(11-20) trigonal Rb₂PdC₂ surface [#164], t_film = 8.0 Å
functional: r2SCAN
conduction band minimum below the vacuum level: 1.59 eV

2H-zinc sulfide, Oᵢ[0] defect, Zn-rich case, periodic cell with 36 atoms
functional: PBEsol
defect formation enthalpy ΔHf: 0.16 eV

rhombohedral WCrN₂ [#146]
functional: PET-OMat-S (machine-learned potential)
formation energy from the elements: -0.42 eV atom⁻¹

monoclinic arsenic triselenide [#12], sheet, 1-layer slab
functional: r2SCAN+D4
conduction band minimum below the vacuum level: 4.33 eV

(0001) rhombohedral MgNi₄S₆ surface [#148], t_film = 5.3 Å
functional: PBEsol
E_vac − EF: 4.85 eV

tetragonal CoNiSi₄ [#123], Co_Si[0] defect, 24 atoms per supercell
functional: PBEsol
mean outward relaxation of the nearest neighbours around the defect: -0.014 Å
largest host-atom relaxation distance: 0.048 Å

In2NP [P3m1], (11-20) surface, 5.8 Å film
functional: PW91
calculated min. direct gap: 0.657 eV

(010) monoclinic BaGa₂As₂ surface [#14], t_film = 10.1 Å
functional: PBE0@PBE
VBM depth below vacuum: 4.68 eV

tetragonal PdNi₃ [#123], Ag_Pd defect, 25% Ag substitution
functional: PBE
unit-cell parameter a: 2.629 Å
lattice parameter c: 14.16 Å
doped-site bond distance d_avg, averaged over the 12 nearest neighbours: 2.672 Å
relative change in volume per atom: 1.024 %

ScAg, (110) film, with a thickness of about 7 Å
functional: r2SCAN
E_vac − EF: 3.61 eV

rhombohedral Cu₃TaSe₃S [#160]
functional: LDA
remark: doubtful: it includes the strain energy of another functional's geometry
formation energy from the elements: -0.48 eV atom⁻¹

(001) NaCl-type lithium fluoride surface, t_film = 9.8 Å
functional: MS2
remark: doubtful: it includes the strain energy of another functional's geometry
E_surf: 0.33 J m⁻²
lab value: LiF (Fm-3m): surface energy = 0.34 J/m² (single crystal, solid-vapour)